PET-OMAD-S (machine-learned potential) run on In₇P₅As₂ (No. 5), C2 configuration, 52% heteroatomic pairs finished: energy relative to the C2 ordering with 48% unlike pairs = -0.437 meV/atom